First-principles data

Crystal, System, Functional, Remark, Result
unsupported (111) nanosheet comprising 10 cationic layers of m-HfO2 (P21/c), without adsorbed species, r2SCAN+rVV10, not checked against measurements, γ_surf (mean of both faces) 1.73 J m⁻²; relative energy ΔE referenced to monoclinic P21/c bulk 262.3 meV per cation; size of the vacuum-level shift from one face to the other 0.00 eV
a free-standing (100) film of 5 cation layers cut from polar orthorhombic (Pca21) ZrO2, "polar axis c, bare", LDA on r2SCAN+rVV10 geometries, not checked against measurements; it may have no barrier to the lower form; only metastable, γ_surf (mean of both faces) 1.72 J m⁻²; relative energy ΔE referenced to monoclinic P21/c bulk 594.0 meV per cation; size of the vacuum-level shift from one face to the other 0.01 eV
"free-standing Hf0.5Zr0.5O2 slab (parent phase: polar orthorhombic Pca21, orientation: (111), cation layers: 2)", "polarization along the c axis, alternating Hf/Zr layers, per 45 Å² surface cell: 4 adsorbed H2O per side, 1 H⁺ moved from the positive to the negative side", r2SCAN+rVV10, not checked against measurements, "γ_surf (mean of both faces, relative to the crystal and free H2O at 0 K) -0.28 J m⁻²; total energy referenced to the bulk monoclinic (P21/c) crystal and isolated H2O molecules at T = 0 K -158.7 meV per cation; relative energy of the parent bulk polymorph, referenced to bulk monoclinic P21/c 38.7 meV per cation; H2O adsorption energy per cell relative to the bare film (negative = favorable) -10.247 eV"